Simulation summary

Calculations on the band of the symmetric N-C stretch of CH3 bonded to N (2 modes per cell) at the reacting site before the step O-H* + O-Hf(C5H5)(NMe2)2* → (O)2Hf(C5H5)(NMe2)* + HNMe2 (earlier: HfCp(NMe2)3 binds at O-H and loses NMe2 as HNMe2) on amorphous SiO₂ surface carrying 4.1 × 10¹⁴ OH/cm² (1.5 nm² cell) with rev-vdW-DF2 (remark: such values missed their lab check in r2SCAN+rVV10; one small patch, and a learned potential made the glass) yield a mean harmonic wavenumber weighted by IR intensity of 918 1/cm.